rev-vdW-DF2 predicts that atomic Cl adlayer on Co(0001) (cell cross-section 0.85 nm^2) has a work function (5.9 per nm²) of 5.27 eV, a mean Bader charge per adsorbate (5.9 per nm²) of -0.49 e, a work function (7.1 per nm²) of 5.33 eV, a mean Bader charge per adsorbate (7.1 per nm²) of -0.48 e, a work function (8.2 per nm²) of 5.41 eV and a mean Bader charge per adsorbate (8.2 per nm²) of -0.47 e.
LC-ωPBE-D3(BJ)/SMD//B3LYP-D4 gives the process HF + GeH(OH)2(SiH3) → GeHF(OH)2 + SiH4 in the aqueous phase (undissociated solutes at 1 mol L⁻¹ in pure water, no explicit solvent molecules) (remark: checked against only a few measurements; the continuum hydrates HF too weakly) a Gibbs energy of reaction at 25 °C of -62.8 kJ/mol.
HSE06 (partly with r2SCAN force constants) + T-matrix gives interstitial B in zinc-blende AlAs (space group F-43m) (charge +1) (remark: not checked against measurements; the defect's scattering is probably a little low; a weak resonance can come from the cell's size; from a small supercell, whose images affect the defect strongly) a resonant phonon-scattering frequency of 1.9 THz.
transition-state theory with Eckart tunneling on PBE0-D3(BJ)//ωB97X-D3(BJ) gives the protolytic elimination of HCl from MoCl5 + HI to form MoCl4I in the gas phase (remark: the same calculation in ωB97M-V missed its lab check on rates) a log10 of the rate constant in cm³ molecule⁻¹ s⁻¹ (100 °C, high-pressure limit) of -15.5, a log10 of the rate constant in cm³ molecule⁻¹ s⁻¹ (200 °C, high-pressure limit) of -15.1, a log10 of the rate constant in cm³ molecule⁻¹ s⁻¹ (300 °C, high-pressure limit) of -14.8 and a log10 of the rate constant in cm³ molecule⁻¹ s⁻¹ (400 °C, high-pressure limit) of -14.6.
r2SCAN+rVV10 predicts that rock salt AlN with B on 8.33% of the cation sites and Lu on 8.33% of the cation sites (stress-free, one quasi-random Al40B4Lu4N48 cell) has an effective coordination number of Al of 5.6, a mean bond length of Al of 2.026 Å, an effective coordination number of Lu of 5.9, a mean bond length of Lu of 2.209 Å, an effective coordination number of B of 3.0 and a mean bond length of B of 1.491 Å.
ωB97X-D3(BJ) predicts that gaseous GaH2(NEt2) (name: (diethylamido)dihydridogallium) has a Ga-H distance (center to ligand) of 1.563 Å, a Ga-N distance of 1.817 Å, a H-Ga-H angle of 126 degrees and a H-Ga-N angle of 117 degrees.
r2SCAN+rVV10//rev-vdW-DF2 gives the reaction Al(CH3CH(CH2)CH3)(N(CH3)2)* → Al(N(CH3)2)* + CH3CH(CH2)CH3* on Al-terminated γ-TiAl(110) (remark: the same calculation in rev-vdW-DF2 missed its lab check; the slab's lower magnetic state isn't used; the top lies below the separated reactants or products) an activation barrier from the adsorbed reactant of 0.87 eV.
PBEsol predicts that wurtzite GaN with Sc on 50% of the cation sites, with the dopants filling adjacent basal planes in turn (stress-free, Ga24Sc24N48 cell) has a lattice constant a of 3.333 Å and a lattice constant c of 5.300 Å.
r2SCAN gives oxygen-site carbon (C(O)) in monoclinic HfO2 (O site in a shell of 4 Hf, mean radius 2.20 Å, charge states -1 and -2 with net moments of 1 μB and 0 μB respectively) (remark: one charge is never the lowest (negative U); this method missed its lab check) a transition level above valence band (-1/-2) of 2.27 eV and a transition level below conduction band (-1/-2) of 2.32 eV.
dielectric-dependent range-separated hybrid r2SCAN gives Mn_Se in free-standing monolayer 2H-WSe2 (remark: such values missed their lab check) a transition level above valence band (+1/0) of 0.32 eV, a transition level below conduction band (+1/0) of 2.26 eV, a transition level relative to the vacuum level (+1/0) of -5.45 eV, a transition level above valence band (0/-1) of 2.16 eV, a transition level below conduction band (0/-1) of 0.42 eV and a transition level relative to the vacuum level (0/-1) of -3.61 eV.
DD-RSH-CAM predicts that B on Si's site in alpha-Si3N4 (space group P31c) (on the 6c site with 4 N neighbours at a mean 1.73 Å) (remark: this method missed its lab check) has a transition level above valence band (0/-1) of 1.61 eV and a transition level below conduction band (0/-1) of 5.64 eV.
PBEsol ΔSCF on r2SCAN+rVV10 geometries predicts that an N atom (bonded to 2 C and Si, and to Al of the surface; one of 2 alike) of intact adsorbed SiMe2(NMe2)2 on AlN(10-10) (clean surface) (adsorbed at an areal density of 1.08/nm²) (remark: its lab check passed, but had no case like this; at best metastable, as a reacted form is lower) has a core-level N 1s binding energy (from the vacuum level of the adsorbate-free surface, calibrated to one measured line) of 405.51 eV and a core-level N 1s binding-energy shift (relative to the substrate's own line) of 4.15 eV.
r2SCAN predicts that an H atom (neighbours Ga at 1.61 Å (which has 3 O), In at 2.02 Å (5 O); nearest O at 2.67 and 2.73 Å) at an O vacancy holding one H (charge +1; as H on metal; the missing O was bonded to 1 In, 2 Ga and 1 Zn; nearest metals Ga at 1.8 Å, In at 2.0 Å, Ga at 2.5 Å, Zn at 2.6 Å and Ga at 3.7 Å) in amorphous In-Ga-Zn oxide (In:Ga:Zn = 1:2:1) (remark: such values missed their lab check, which had only other elements; a learned potential made the glass) has a quadrupole coupling C_Q of ²H of 0.078 MHz and a field-gradient asymmetry η of 0.12.
optB88-vdW//rev-vdW-DF2 predicts that the bond scission of adsorbed IrH(CO)3 that gives Ir(CO)3* and H* on iridium (111) (remark: the same calculation in rev-vdW-DF2 missed its lab check) has an activation barrier from the adsorbed reactant of 0.12 eV.
PBEsol predicts that H on N's site in BN (space group F-43m) (charge +1, 1 unpaired electron) (remark: from a small supercell, whose images affect the defect strongly) has an on-site force constant of H (softest direction) of 3.5 eV/Å², an on-site force constant of H (intermediate direction) of 3.8 eV/Å² and an on-site force constant of H (stiffest direction) of 14.8 eV/Å².
r2SCAN on HSE06 geometries predicts that zirconium-site titanium (Ti(Zr)) in baddeleyite (ZrO2) (charge +2, spin 1, about C1 symmetry, nucleus: O with 3 Zr at 2.02 to 2.24 Å, 2.73 Å from the atom with the most spin) (remark: a lower, rearranged state exists; in a test radical the isotropic part was over 25% off the all-electron value) has an isotropic ¹⁷O hyperfine coupling a of -8.27 MHz and an axial ¹⁷O hyperfine coupling b (A∥ = a + 2b) of 3.79 MHz.
rev-vdW-DF2 predicts that Al(Me-amd) adsorbed on Al/Sc-terminated Al3Sc(111) (Me-amd: N,N'-dimethylacetamidinate) has a work function change on adsorption (one adsorbate per 1.16 nm²) of -1.19 eV and a highest harmonic wavenumber of the adsorbate of 3086 cm-1.
optB88-vdW//rev-vdW-DF2 gives CH3C(O)NC* on Ru(0001) (remark: the same calculation in rev-vdW-DF2 missed its lab check) a formation energy (against CH4(g), NH3(g), H2O(g) and H2(g)) of 2.88 eV.
transition-state theory on HSE06-D3(BJ)//r2SCAN+rVV10 predicts that the reaction O-[C4H12NSi]* + AlMe2(OiPr) → O-AlMe(OiPr)* + [C4H12NSi]Me (AlMe2(OiPr) = isopropoxodimethylaluminium) at a full inhibitor layer of bis(dimethylamino)dimethylsilane (bound by SiMe2(NMe2)2 + H* → SiC4H12N* + C2H7N; 2.1 per nm²) on OH-terminated amorphous SiO2 (4.1 OH nm⁻²) (lateral cell area 1.45 nm², under 10 Pa of gas) (remark: not checked against measurements; one patch of a glass that a learned potential made; the slab has a lower form; with estimated vibrations) has a log10 of the rate constant of the reaction from the adsorbed state in s⁻¹ (250 °C) of -7.2.
r2SCAN on HSE06 geometries predicts that the germanium–silicon complex (Ge(Si)–Si(i)) in Si (charge -1, spin 1/2, about Cs symmetry, nucleus: Si with 4 Si at 2.35 to 2.47 Å and 1 Ge at 2.53 Å, 2.53 Å from the atom with the most spin, mean of 2 alike) (remark: probably depends on the cell's size; sensitive to the k-mesh; the isotropic part lacks core polarization) has an isotropic ²⁹Si hyperfine coupling a of 20.6 MHz and an axial ²⁹Si hyperfine coupling b (A∥ = a + 2b) of 0.87 MHz.
HSE06 on r2SCAN geometries predicts that an In atom (bonded to 6 O; 3.76 Å from the defect) at an O vacancy holding one H (charge +1; as H on metal; the missing O was bonded to 3 In and 1 Zn; nearest metals Zn at 1.9 Å, In at 2.1 Å, In at 2.2 Å, In at 2.4 Å and In at 3.6 Å) in amorphous In-Ga-Zn oxide (In:Ga:Zn = 4:1:1) (remark: such values missed their lab check, which had only other elements; a learned potential made the glass) has a quadrupole coupling C_Q of ¹¹⁵In of -308 MHz.
scalar-relativistic PBE0 predicts that an isolated pair of neutral C and Ir atoms (lowest electronic state found, head-on collision, by centre-of-mass energy) (remark: not checked against measurements) has a distance of closest approach (at 300 eV) of 0.646 Å, a distance of closest approach (at 1000 eV) of 0.445 Å and a distance of closest approach (at 3000 eV) of 0.2967 Å.
r2SCAN predicts that tungsten in an interstitial position (W(i)) in CoSi2 (space group Fm-3m) has a relaxation volume (192-site supercell) of 14.5 Å³, a distance from the defect atom to the nearest Si atom of 2.48 Å and a Bader charge of the W defect atom of 0.32 e.
ωB97M-V/SMD//B3LYP-D4 gives Si-Si dimer bond cleavage by aqueous HF2⁻ at SiH-Si in the H-terminated nine-atom Si(100) cage cluster model of silicon (plus 3 explicit H2O, etchant conc. 1 M, proceeding associatively) (remark: this method missed its lab check) a gas-phase electronic part of the Gibbs energy barrier at 25 °C of -31.4 kJ/mol, a continuum solvation part of the Gibbs energy barrier at 25 °C of 65.0 kJ/mol, a zero-point part of the Gibbs energy barrier at 25 °C of -8.3 kJ/mol, a thermal enthalpy part of the Gibbs energy barrier at 25 °C of 6.2 kJ/mol and an entropic (-TΔS) part of the Gibbs energy barrier at 25 °C of 42.0 kJ/mol.
ωB97M-V//ωB97X-D3(BJ) predicts that FeO(OH)⁻(g) → FeO⁻(g) + OH(g) (remark: not checked against measurements; unsure, as CCSD(T) disagrees; spin-contaminated) has a dissociation energy at 0 K of 4.40 eV.
ωB97M-V//ωB97X-D3(BJ) gives the gas-phase dissociative electron attachment e⁻ + C6H5F → C6H4F (SMILES Fc1[c]cccc1) + H⁻ (parent molecule: fluorobenzene) (remark: not checked against measurements) a thermochemical threshold energy at 0 K of 4.18 eV.
r2SCAN gives GaAs (F-43m) at a substitutional Ge doping level of 3.4×10²⁰ cm⁻³ (As-site dopant fraction x = 1.56%) (regularly spaced neutral dopants, constrained to the pristine r2SCAN cell) (remark: the same calculation in HSE06 missed its lab check) a change from spin-orbit coupling in the optical effective mass (undoped host with as many holes in rigid bands) of 23 %.
ωB97M-V//ωB97X-D3(BJ) gives the gas-phase dissociative ionization e⁻ + InF3(PMe3) → InF3⁺ + PMe3 + 2 e⁻ (remark: not checked against measurements) a thermochemical threshold energy at 0 K of 14.54 eV.
optB88-vdW//r2SCAN+rVV10 gives the reaction Hf(NMe2)4 → C8H23HfN4* + H* (by C-H scission; Hf(NMe2)4 = tetrakis(dimethylamido)hafnium) at a full inhibitor layer of 1,3-dimethylimidazol-2-ylidene (bound by IMe → C5H7N2* + ½ H2; 3.4 per nm²) on W (110), bare (simulation cell cross-section 1.48 nm²) (remark: not checked against measurements) a transition-state energy (relative to the separated reactants) of 0.78 eV, an activation barrier (from the adsorbed state) of 1.66 eV, a shift of the transition-state energy by the inhibitor (inhibited less uninhibited surface, each at its best site) of 3.71 eV and a reaction energy (from the separated reactants to the adsorbed products) of 0.12 eV.
r2SCAN gives Mo at the Σ5 (310)[001] symmetric tilt grain boundary in fcc Rh (substituting for Rh, 1.09 solute atoms per nm²) a shortest Mo-Rh distance of 2.60 Å, a Bader charge of the Mo solute of 1.11 e and an expansion normal to the boundary, relative to the clean one of 0.01 Å.
HSE06 on r2SCAN geometries (VASP) gives Te on P's site at the intrinsic stacking fault on (111) in InP (space group F-43m) (charge +1) (remark: not checked against measurements; uncertain by about 0.005 eV from the potential step across the fault) a segregation energy (on the site nearest the fault plane, negative if bound, from the side of the polar fault on which the guest's energy is lower) of 0.010 eV and a segregation energy (on the lowest site near the fault, negative if bound, from the side of the polar fault on which the guest's energy is lower) of -0.007 eV.
ωB97X-D3(BJ) gives the gas-phase oxygen transfer RhCl(PF3) + N2O → RhOCl(PF3) + N2 a Hirshfeld charge on the Rh in the first reactant of 0.35 e, a N-O distance (reacting bond in the second reactant) of 1.18 Å, a N-O Mayer bond order (reacting bond in the second reactant) of 1.74 and a Hirshfeld charge on the N at the reaction site in the second reactant of 0.22 e.